First-principles data

r2SCAN+rVV10 run on shorted PbZr0.5Ti0.5O3-based FeCAP (P4mm phase, (001) orientation) with Cu(001) electrodes, 17 cation planes thick, ending in (Zr,Ti)O2, ordered alloy, fcc Cu strained to fit the film, abrupt single-domain model, planes counted from the interface that the polarization points away from (remark: not checked against measurements) finished: cation ⟨q_Bader⟩ in cation layer 7 = 2.47 e, cation ⟨q_Bader⟩ in cation layer 8 = 1.40 e, cation ⟨q_Bader⟩ in cation layer 9 = 2.47 e, cation ⟨q_Bader⟩ in cation layer 10 = 1.40 e, cation ⟨q_Bader⟩ in cation layer 11 = 2.47 e, cation ⟨q_Bader⟩ in cation layer 12 = 1.40 e
r2SCAN+rVV10 run on ferroelectric Pca2_1 Hf0.5Zr0.5O2(001) film sandwiched between W(110) electrodes under short-circuit conditions, 8 cation planes thick, ordered alloy, bcc W strained to fit the film, abrupt single-domain model, polarization counted from cubic fluorite, with W in place of all the outermost cations and 1 O added for each outermost cation at its top interface, polarized toward the top interface, planes counted from the interface that the polarization points away from (remark: not checked against measurements) finished: cation ⟨q_Bader⟩ in cation layer 7 = 2.65 e, cation ⟨q_Bader⟩ in cation layer 8 = 2.18 e
r2SCAN+rVV10 run on shorted MFM stack of RuAl(110)/o-Hf0.5Zr0.5O2(001) (Pca21)/RuAl(110), 8 cation planes thick, ordered alloy, CsCl-type RuAl strained to fit the film, abrupt single-domain model, polarization counted from cubic fluorite, planes counted from the interface that the polarization points away from (remark: not checked against measurements) finished: cation ⟨q_Bader⟩ in cation layer 7 = 2.66 e, cation ⟨q_Bader⟩ in cation layer 8 = 2.34 e
r2SCAN+rVV10 run on short-circuited SrRuO3/PbTiO3/SrRuO3 (001) capacitor with a tetragonal P4mm film and RuO2-terminated electrodes, 17 cation planes thick, ending in PbO, cubic perovskite SrRuO3 strained to fit the film, abrupt single-domain model, with Ba in place of all the outermost cations at its top interface, polarized toward the top interface, planes counted from the interface that the polarization points away from (remark: not checked against measurements) finished: cation ⟨q_Bader⟩ in cation layer 7 = 1.44 e, cation ⟨q_Bader⟩ in cation layer 8 = 2.32 e, cation ⟨q_Bader⟩ in cation layer 9 = 1.44 e, cation ⟨q_Bader⟩ in cation layer 10 = 2.32 e, cation ⟨q_Bader⟩ in cation layer 11 = 1.44 e, cation ⟨q_Bader⟩ in cation layer 12 = 2.32 e
r2SCAN+rVV10 run on shorted PbTiO3-based FeCAP (P4mm phase, (001) orientation) with Ag(001) electrodes, 17 cation planes thick, ending in TiO2, fcc Ag strained to fit the film, abrupt single-domain model, planes counted from the interface that the polarization points away from (remark: not checked against measurements; the electrode is strained by up to 5.0%) finished: cation ⟨q_Bader⟩ in cation layer 7 = 2.31 e, cation ⟨q_Bader⟩ in cation layer 8 = 1.43 e, cation ⟨q_Bader⟩ in cation layer 9 = 2.31 e, cation ⟨q_Bader⟩ in cation layer 10 = 1.43 e, cation ⟨q_Bader⟩ in cation layer 11 = 2.31 e, cation ⟨q_Bader⟩ in cation layer 12 = 1.43 e
r2SCAN+rVV10 run on shorted PbTiO3-based FeCAP (P4mm phase, (001) orientation) with V(001) electrodes, 17 cation planes thick, ending in PbO, bcc V strained to fit the film, abrupt single-domain model, planes counted from the interface that the polarization points away from (remark: not checked against measurements; the electrode is strained by up to 7.9%) finished: cation ⟨q_Bader⟩ in cation layer 7 = 1.42 e, cation ⟨q_Bader⟩ in cation layer 8 = 2.28 e, cation ⟨q_Bader⟩ in cation layer 9 = 1.42 e, cation ⟨q_Bader⟩ in cation layer 10 = 2.28 e, cation ⟨q_Bader⟩ in cation layer 11 = 1.42 e, cation ⟨q_Bader⟩ in cation layer 12 = 2.28 e
r2SCAN+rVV10 run on wurtzite-phase Zn0.67Mg0.33O (0001) layer between two grounded N-terminated NbN (111) contacts, 8 cation planes thick, ordered alloy with zigzag chains of the rarer cation, rock-salt NbN strained to fit the film, abrupt single-domain model, planes counted from the interface that the polarization points away from (remark: not checked against measurements; an electrode reconstructed) finished: cation ⟨q_Bader⟩ in cation layer 7 = 1.41 e, cation ⟨q_Bader⟩ in cation layer 8 = 1.40 e
r2SCAN+rVV10 run on ferroelectric Pca2_1 Hf0.5Zr0.5O2(001) film sandwiched between Mo(110) electrodes under short-circuit conditions, 8 cation planes thick, ordered alloy, bcc Mo strained to fit the film, single domain, polarization counted from cubic fluorite, with Si in place of all the outermost cations at its top interface, polarized away from the top interface, planes counted from the interface that the polarization points away from (remark: not checked against measurements) finished: cation ⟨q_Bader⟩ in cation layer 7 = 2.66 e, cation ⟨q_Bader⟩ in cation layer 8 = 2.27 e
r2SCAN+rVV10 run on a shorted capacitor of wurtzite AlN (0001) between WSi2(110) electrodes, 8 cation planes thick, tetragonal WSi2 strained to fit the film, abrupt single-domain model, planes counted from the interface that the polarization points away from (remark: not checked against measurements; an electrode reconstructed) finished: cation ⟨q_Bader⟩ in cation layer 7 = 2.40 e, cation ⟨q_Bader⟩ in cation layer 8 = 2.27 e
r2SCAN+rVV10 run on short-circuited SrRuO3/PbZr0.5Ti0.5O3/SrRuO3 (001) capacitor with a tetragonal P4mm film and SrO-terminated electrodes, 17 cation planes thick, ending in (Zr,Ti)O2, ordered alloy, cubic perovskite SrRuO3 strained to fit the film, abrupt single-domain model, planes counted from the interface that the polarization points away from (remark: not checked against measurements) finished: cation ⟨q_Bader⟩ in cation layer 7 = 2.47 e, cation ⟨q_Bader⟩ in cation layer 8 = 1.41 e, cation ⟨q_Bader⟩ in cation layer 9 = 2.47 e, cation ⟨q_Bader⟩ in cation layer 10 = 1.41 e, cation ⟨q_Bader⟩ in cation layer 11 = 2.47 e, cation ⟨q_Bader⟩ in cation layer 12 = 1.41 e
r2SCAN+rVV10 run on shorted AlN thin-film capacitor (wurtzite structure, (0001) orientation) with ZrB2(0001) electrodes terminated by zirconium, 8 cation planes thick, AlB2-type ZrB2 strained to fit the film, abrupt single-domain model, planes counted from the interface that the polarization points away from (remark: not checked against measurements) finished: cation ⟨q_Bader⟩ in cation layer 7 = 2.40 e, cation ⟨q_Bader⟩ in cation layer 8 = 1.48 e
r2SCAN+rVV10 run on shorted BaTiO3-based FeCAP (P4mm phase, (001) orientation) with Al(001) electrodes, 16 cation planes thick, ending in TiO2 below and BaO above, fcc Al strained to fit the film, abrupt single-domain model, polarized away from the top interface, planes counted from the interface that the polarization points away from (remark: not checked against measurements; an electrode reconstructed) finished: cation ⟨q_Bader⟩ in cation layer 7 = 1.56 e, cation ⟨q_Bader⟩ in cation layer 8 = 2.28 e, cation ⟨q_Bader⟩ in cation layer 9 = 1.56 e, cation ⟨q_Bader⟩ in cation layer 10 = 2.28 e, cation ⟨q_Bader⟩ in cation layer 11 = 1.56 e, cation ⟨q_Bader⟩ in cation layer 12 = 2.27 e
r2SCAN+rVV10 run on shorted PbTiO3-based FeCAP (P4mm phase, (001) orientation) with Pt(001) electrodes, 17 cation planes thick, ending in TiO2, fcc Pt strained to fit the film, abrupt single-domain model, with Nb in place of all the outermost cations at its top interface, polarized toward the top interface, planes counted from the interface that the polarization points away from (remark: not checked against measurements) finished: cation ⟨q_Bader⟩ in cation layer 7 = 2.29 e, cation ⟨q_Bader⟩ in cation layer 8 = 1.43 e, cation ⟨q_Bader⟩ in cation layer 9 = 2.29 e, cation ⟨q_Bader⟩ in cation layer 10 = 1.43 e, cation ⟨q_Bader⟩ in cation layer 11 = 2.29 e, cation ⟨q_Bader⟩ in cation layer 12 = 1.43 e
r2SCAN+rVV10 run on a shorted capacitor of wurtzite GaN (0001) between C-ended TaC(111) electrodes, 8 cation planes thick, rock-salt TaC strained to fit the film, single domain, planes counted from the interface that the polarization points away from (remark: not checked against measurements; an interface reacted) finished: cation ⟨q_Bader⟩ in cation layer 7 = 1.62 e, cation ⟨q_Bader⟩ in cation layer 8 = 1.56 e
r2SCAN+rVV10 run on shorted PbZr0.5Ti0.5O3-based FeCAP (P4mm phase, (001) orientation) with Ag(001) electrodes, 17 cation planes thick, ending in (Zr,Ti)O2, ordered alloy, fcc Ag strained to fit the film, abrupt single-domain model, planes counted from the interface that the polarization points away from (remark: not checked against measurements) finished: cation ⟨q_Bader⟩ in cation layer 7 = 2.46 e, cation ⟨q_Bader⟩ in cation layer 8 = 1.40 e, cation ⟨q_Bader⟩ in cation layer 9 = 2.46 e, cation ⟨q_Bader⟩ in cation layer 10 = 1.40 e, cation ⟨q_Bader⟩ in cation layer 11 = 2.46 e, cation ⟨q_Bader⟩ in cation layer 12 = 1.40 e
r2SCAN+rVV10 run on ferroelectric Pca2_1 HfO2(001) film sandwiched between N-terminated MoN(0001) electrodes under short-circuit conditions, 8 cation planes thick, NiAs-type MoN strained to fit the film, abrupt single-domain model, polarization counted from cubic fluorite, polarity named as it started, planes counted from the interface that the polarization points away from (remark: not checked against measurements; the electrode is strained by up to 5.7%; the film didn't stay uniform, so its phase and any polarization are only the starting ones; an electrode reconstructed) finished: cation ⟨q_Bader⟩ in cation layer 7 = 2.65 e, cation ⟨q_Bader⟩ in cation layer 8 = 2.57 e
r2SCAN+rVV10 run on shorted BaTiO3-based FeCAP (P4mm phase, (001) orientation) with Au(001) electrodes, 17 cation planes thick, ending in TiO2, fcc Au strained to fit the film, abrupt single-domain model, planes counted from the interface that the polarization points away from (remark: not checked against measurements) finished: cation ⟨q_Bader⟩ in cation layer 7 = 2.30 e, cation ⟨q_Bader⟩ in cation layer 8 = 1.56 e, cation ⟨q_Bader⟩ in cation layer 9 = 2.30 e, cation ⟨q_Bader⟩ in cation layer 10 = 1.56 e, cation ⟨q_Bader⟩ in cation layer 11 = 2.29 e, cation ⟨q_Bader⟩ in cation layer 12 = 1.56 e
r2SCAN+rVV10 run on short-circuited NiAl/KNbO3/NiAl (001) heterostructure with Ni-terminated NiAl and with KNbO3 in the tetragonal P4mm phase, 17 cation planes thick, ending in KO, CsCl-type NiAl strained to fit the film, abrupt single-domain model, planes counted from the interface that the polarization points away from (remark: not checked against measurements) finished: cation ⟨q_Bader⟩ in cation layer 7 = 0.83 e, cation ⟨q_Bader⟩ in cation layer 8 = 2.86 e, cation ⟨q_Bader⟩ in cation layer 9 = 0.83 e, cation ⟨q_Bader⟩ in cation layer 10 = 2.87 e, cation ⟨q_Bader⟩ in cation layer 11 = 0.83 e, cation ⟨q_Bader⟩ in cation layer 12 = 2.86 e
r2SCAN+rVV10 run on shorted capacitor of wurtzite Al0.67Sc0.33N (0001) on Pt(111) and under Al(111), 8 cation planes thick, ordered alloy with zigzag chains of the rarer cation, fcc Pt and fcc Al strained to fit the film, abrupt single-domain model, polarized toward the top interface, planes counted from the interface that the polarization points away from (remark: not checked against measurements) finished: cation ⟨q_Bader⟩ in cation layer 7 = 2.23 e, cation ⟨q_Bader⟩ in cation layer 8 = 2.07 e
r2SCAN+rVV10 run on ferroelectric Pca2_1 Hf0.5Zr0.5O2(001) film sandwiched between O-terminated RuO2(100) electrodes under short-circuit conditions, 8 cation planes thick, ordered alloy, rutile RuO2 strained to fit the film, abrupt single-domain model, polarization counted from cubic fluorite, polarized from bottom to top, with one O moved from the film's outermost layer into the electrode at the top interface, one per 79 Å², neutral cell, planes counted from the interface that the polarization points away from (remark: not checked against measurements; the moved atom left the layer that it was put in; the defect is spread over several sites; the film became distorted at an interface) finished: cation ⟨q_Bader⟩ in cation layer 7 = 2.66 e, cation ⟨q_Bader⟩ in cation layer 8 = 2.61 e
r2SCAN+rVV10 run on short-circuited RhAl/PbTiO3/RhAl (001) heterostructure with Rh-terminated RhAl and with PbTiO3 in the tetragonal P4mm phase, 16 cation planes thick, ending in TiO2 below and PbO above, CsCl-type RhAl strained to fit the film, abrupt single-domain model, polarized toward the top interface, planes counted from the interface that the polarization points away from (remark: not checked against measurements; the electrode is strained by up to 7.8%) finished: cation ⟨q_Bader⟩ in cation layer 7 = 2.29 e, cation ⟨q_Bader⟩ in cation layer 8 = 1.43 e, cation ⟨q_Bader⟩ in cation layer 9 = 2.29 e, cation ⟨q_Bader⟩ in cation layer 10 = 1.43 e, cation ⟨q_Bader⟩ in cation layer 11 = 2.29 e, cation ⟨q_Bader⟩ in cation layer 12 = 1.43 e
r2SCAN+rVV10 run on (0001)-oriented wurtzite AlN between shorted (111)-oriented tungsten electrodes, 8 cation planes thick, bcc W strained to fit the film, abrupt single-domain model, planes counted from the interface that the polarization points away from (remark: not checked against measurements) finished: cation ⟨q_Bader⟩ in cation layer 7 = 2.40 e, cation ⟨q_Bader⟩ in cation layer 8 = 2.19 e
r2SCAN+rVV10 run on wurtzite-phase Al0.75Sc0.25N (0001) layer between two grounded Zr-terminated ZrN (111) contacts, 8 cation planes thick, ordered alloy with zigzag chains of the rarer cation, rock-salt ZrN strained to fit the film, abrupt single-domain model, planes counted from the interface that the polarization points away from (remark: not checked against measurements) finished: cation ⟨q_Bader⟩ in cation layer 7 = 2.26 e, cation ⟨q_Bader⟩ in cation layer 8 = 1.49 e
r2SCAN+rVV10 run on a shorted capacitor of tetragonal (P4mm) PbTiO3 (001) between Rh(001) electrodes, 17 cation planes thick, ending in PbO, fcc Rh strained to fit the film, abrupt single-domain model, planes counted from the interface that the polarization points away from (remark: not checked against measurements) finished: cation ⟨q_Bader⟩ in cation layer 7 = 1.43 e, cation ⟨q_Bader⟩ in cation layer 8 = 2.29 e, cation ⟨q_Bader⟩ in cation layer 9 = 1.43 e, cation ⟨q_Bader⟩ in cation layer 10 = 2.29 e, cation ⟨q_Bader⟩ in cation layer 11 = 1.43 e, cation ⟨q_Bader⟩ in cation layer 12 = 2.29 e